DFT results

RPBE predicts that a lone Cu adatom on 1.5% biaxially compressed Co(0001) has a distance to the nearest Co atom (at the easiest hop's saddle) of 2.38 Å, a height above the clean surface's outermost atom (at the easiest hop's saddle) of 1.97 Å, a Bader charge (at the easiest hop's saddle) of 0.02 e and a magnitude of its Hirshfeld spin moment (at the easiest hop's saddle) of 0.06 μB.